{"compound": "reaction Al(C₂H₅)₃* → Al(C₂H₅)₂* + C₂H₅* on Al/Ni-terminated NiAl(110) precovered with 0.6 iPr-amd per nm²", "system": "1.64 nm² cell, iPr-amd: N,N'-diisopropylacetamidinate", "method": "optB88-vdW//rev-vdW-DF2", "remark": "the same calculation in rev-vdW-DF2 missed its lab check on clean surfaces' barriers; the clean surface's cell may differ in width", "energy of the transition state less that on the clean surface, both relative to the gas [eV]": -0.09}
{"compound": "the gas-phase oxidative addition RuCl2(CO)2 + H2O → RuH(OH)Cl2(CO)2", "method": "transition-state theory with Eckart tunneling on ωB97M-V//ωB97X-D3(BJ)", "remark": "this method missed its lab check on rates; may be far slower at low pressure; the pair may be trapped as a complex", "log10 of the rate constant in cm³ molecule⁻¹ s⁻¹ (100 °C, high-pressure limit)": -31.3, "log10 of the rate constant in cm³ molecule⁻¹ s⁻¹ (200 °C, high-pressure limit)": -27.6, "log10 of the rate constant in cm³ molecule⁻¹ s⁻¹ (300 °C, high-pressure limit)": -25.0, "log10 of the rate constant in cm³ molecule⁻¹ s⁻¹ (400 °C, high-pressure limit)": -23.2}
{"compound": "clean (111) surface of copper", "system": "surface Cu atom (bonded to 9 Cu, and to 2 C of the adsorbate; 0.2 Å above the adsorbate-free surface's top heavy atom) beside the adsorbed product of the step C5H5* → C5H4* + H* (earlier: Cp is adsorbed alone), 1.14 nm⁻² coverage", "method": "r2SCAN+rVV10", "remark": "the product may have lower forms", "shortest bond length Cu-Cu [Å]": 2.49, "longest bond length Cu-Cu [Å]": 2.67, "shortest bond length Cu-C (to the adsorbate) [Å]": 2.31, "longest bond length Cu-C (to the adsorbate) [Å]": 2.46}
{"compound": "3C-carborundum", "space_group": "#216", "system": "carbon-on-silicon antisite defect complexed with a carbon-on-silicon antisite defect, 3C polytype, charge +1, spin 1/2, about Cs symmetry, nucleus: C with 3 C at 1.52 to 1.53 Å, part of the defect, 2.69 Å from the atom with the most spin", "method": "HSE06", "isotropic ¹³C hyperfine coupling a [MHz]": 7.26, "axial ¹³C hyperfine coupling b (A∥ = a + 2b) [MHz]": -1.59, "net spin on the atom (in its Voronoi cell) [electrons]": -0.002, "net p spin on the atom (in its PAW sphere) [electrons]": -0.014}
{"compound": "reaction Ru(CH2CHCHCH2)(PhEt)* + O* → Ru(CH2CHCHCH)(PhEt)* + OH* on Ru(0001) precovered with 7.5 O per nm²", "system": "1.59 nm² cell, PhEt: ethylbenzene", "method": "harmonic transition-state theory on r2SCAN+rVV10//rev-vdW-DF2", "remark": "the same calculation in rev-vdW-DF2 missed its lab check on clean surfaces' barriers; an adsorbate's ring lies on the surface, and has nearly left its metal; an adsorbed state may be short-lived; the barrier may be far too high, as the path may not begin at the reactant's lowest pose; may be too fast, as any rise to the separated fragments isn't counted", "log10 of the forward rate constant in s⁻¹ (200 °C, per site at unit coverages)": -5.3, "log10 of the forward rate constant in s⁻¹ (300 °C, per site at unit coverages)": -2.0, "log10 of the forward rate constant in s⁻¹ (400 °C, per site at unit coverages)": 0.2}
{"compound": "Hf₀.₅Zr₀.₅O₂/SiO₂ bilayer on (001) silicon", "system": "O atom (bonded to 3 Si at 1.77 to 1.82 Å; 4.4 Å from the defect's centre; at the Si/SiO2 interface at the channel's lower face) at an O vacancy (charge +2; 2.3 Å into the amorphous SiO2 from the SiO2/Hf0.5Zr0.5O2 interface nearest the channel's lower face) in a stack", "method": "r2SCAN ΔSCF on HSE06 geometries", "remark": "atoms' shifts narrowly missed their lab check; one small model of the interface; includes a wider rearrangement of the stack; atoms move off their sites", "core-level O 1s binding-energy shift (relative to the same atom without the defect) [eV]": 2.07}
{"compound": "amorphous InGaZnO_x (In/Ga/Zn molar ratio 3/2/1)", "system": "In atom (bonded to 5 O; 3.96 Å from the defect) at an O vacancy (charge +2; the missing O was bonded to 1 In and 2 Ga; nearest metals Ga at 1.7 Å, In at 2.4 Å, Ga at 2.9 Å, Ga at 3.0 Å and In at 3.4 Å)", "method": "r2SCAN", "remark": "not checked against measurements; a learned potential made the glass; includes a lasting rearrangement of the glass; without the cell's charged background, about 0.2 eV higher per unit of positive charge; with the core hole its sign may differ", "initial-state In 1s binding-energy shift (relative to its element's mean in the defect-free film) [eV]": 0.47, "initial-state In 1s binding-energy shift (relative to the same atom without the defect) [eV]": 0.14}
{"compound": "GaP (space group F-43m) doped with Cd to 1.5×10²¹ cm⁻³ (6.25% substitution of Ga)", "system": "periodically doped with neutral impurities, r2SCAN cell parameters from before doping, excluding SOC", "method": "r2SCAN", "remark": "the same calculation in HSE06 missed its lab check", "calculated change in the band gap (undoped host with as many holes in jellium) [eV]": 0.047, "optical effective mass (undoped host with as many holes in jellium) [m_e]": 0.488, "unscreened plasma energy (undoped host with as many holes in jellium) [eV]": 2.09}
{"compound": "AlN (aluminium nitride)", "space_group": "#186", "system": "(101̄0) cleavage with C replacing Al atoms at the fracture plane, wurtzite-type, 1 C per 4 planar primitive cells (1.62 at./nm²), electrically neutral cell, fracture through the 1.79 Å gap between atomic planes, Al and N in the outermost layer of each face", "method": "PBEsol on rescaled r2SCAN geometries", "remark": "not checked against measurements", "change in the rigid work of separation per C atom (from the pure crystal's) [eV]": -1.22, "peak traction (in rigid separation, estimated at r2SCAN's peak opening) [GPa]": 44.5, "relative change in the peak traction (from the pure crystal's, estimated at r2SCAN's peak opening) [%]": 5.8}
{"compound": "planar-constrained hexagonal h-AlN with 16.7% of the cations replaced by Ca and 16.7% by Hf", "system": "on a wurtzite-phase (0001) template at -1% epitaxial strain, single quasirandom Al₃₂Ca₈Hf₈N₄₈ supercell", "method": "r2SCAN+rVV10", "effective coordination number of N": 3.1, "mean bond length of N [Å]": 1.887}
{"compound": "NbN (niobium(III) nitride)", "space_group": "#225", "system": "under equibiaxial tensile strain in the (100) plane, relaxed along the normal", "method": "RPBE", "remark": "in r2SCAN the structure is unstable, or nearly so, even before it's strained", "mean in-plane true stress (at 0.8% biaxial strain) [GPa]": 5.30, "mean in-plane true stress (at 2% biaxial strain) [GPa]": 12.0, "mean in-plane true stress (at 4% biaxial strain) [GPa]": 20.8, "mean in-plane true stress (at 6% biaxial strain) [GPa]": 27.0, "mean in-plane true stress (at 8% biaxial strain) [GPa]": 30.9, "mean in-plane true stress (at 10% biaxial strain) [GPa]": 33.1}
{"compound": "Al(C₂H₅)Cl₂* on Al-terminated D0₂₃ (tI16) ZrAl₃(110)", "method": "rev-vdW-DF2", "shortest bond from adsorbate Al to surface Al [Å]": 2.93, "shortest bond from adsorbate Al to surface Zr [Å]": 2.93, "shortest bond from adsorbate Cl to surface Al [Å]": 2.32, "Al-C bond length within the adsorbate [Å]": 1.99, "C-C bond length within the adsorbate [Å]": 1.53, "longest Al-Cl bond length within the adsorbate [Å]": 2.44}
{"compound": "m-hafnium(IV) oxide", "system": "sulfur replacing oxygen, charge +4, on the O site with 3 Hf at 2.04 to 2.14 Å, atom: Hf with 6 O at 2.02 to 2.26 Å and 1 S at 2.51 Å, 2.4 Å from the defect", "method": "r2SCAN", "remark": "metastable, as the same atoms form a lower defect", "Bader charge of Hf (ground state) [e]": 2.54, "change in the Bader charge of Hf (from the perfect crystal) [e]": -0.11}
{"compound": "silicon vacancy near the interface of SiO₂ with the (001) surface of relaxed Si₀.₂₅Ge₀.₇₅", "system": "2.4 Å into Si₀.₂₅Ge₀.₇₅ from interface 1, local environment 2 Ge + 2 Si", "method": "HSE06", "remark": "one site in one model; shallow levels aren't counted; the defect moves or rebonds away from this site; includes a wider rearrangement of the stack; its rebonding leaves an atom further out short of a bond", "stable charge with the Fermi level at the VBM of Si0.25Ge0.75 [e]": 0.00, "stable charge with the Fermi level at the CBM of Si0.25Ge0.75 [e]": -3}
{"compound": "ordered Hf₀.₅Zr₀.₅O₂", "space_group": "#7", "system": "tungsten replacing hafnium, polar orthorhombic phase, Hf and Zr in alternate (001) planes, charge -1, spin 3/2, about C1 symmetry, nucleus: O with 2 Zr at 2.11 to 2.24 Å, 1 W at 2.21 Å and 1 Hf at 2.24 Å, 2.21 Å from the atom with the most spin", "method": "r2SCAN on HSE06 geometries", "remark": "in a test radical the isotropic part was over 25% off the all-electron value", "isotropic ¹⁷O hyperfine coupling a [MHz]": -6.27, "axial ¹⁷O hyperfine coupling b (A∥ = a + 2b) [MHz]": 1.31}
{"compound": "(V_N + H) near the interface of GaN(0001) with overlying Al₂O₃", "system": "Al₂O₃/GaN interface 2, nitrogen-polar (0001̄) orientation of the GaN, 0.9 Å into the GaN", "method": "r2SCAN", "remark": "one site in one model; a metastable level in HSE06; the passivant doesn't stay bonded at the defect; an unsure charge correction; the same calculation in HSE06 missed its lab check", "transition level above valence band of GaN (+4/+3) [eV]": 0.22, "transition level above valence band of GaN (+3/+2) [eV]": 0.15, "transition level above valence band of GaN (+2/+1) [eV]": 2.30}